| compound | symmetry | functional | bulk modulus [GPa] |
|---|---|---|---|
| B2 ScPt | #221 | DFT-r2SCAN | 151 |
| Ba11In6O3 | I4/mcm | DFT-r2SCAN | 33 |